First-principles data

According to r²SCAN+D3(BJ), Po3AsP (P2/c) (+0.75% biaxial strain in the (100) plane) has a longest center-to-vertex distance in the P coordination polyhedron of 3.198 Å.

At the HSE06 hybrid DFT level, ZnP₂ (Pna2₁, No. 33) (at 20 GPa) shows a longest center-to-vertex distance in the P coordination polyhedron of 2.263 Å and a volume change of -16.59 %.

At the r2SCAN meta-GGA level, Ba₂InP₂ (Cmc2₁, No. 36) shows a longest center-to-vertex distance in the P coordination polyhedron of 2.658 Å.

According to HSE06 hybrid DFT, ordered In₀.₈Al₀.₂P₀.₆Sb₀.₄ (Imm2, No. 44) (at 2 GPa) has a longest center-to-vertex distance in the P coordination polyhedron of 2.566 Å and a volume change of -3.044 %.

According to r2SCAN meta-GGA, ordered Ta₀.₂₅Nb₀.₇₅As₀.₅P₀.₅ (Cm, No. 8) ((001) in-plane biaxial strain of +0.75%) has a longest center-to-vertex distance in the P coordination polyhedron of 2.570 Å and a strain perpendicular to the (001) plane of -0.652 %.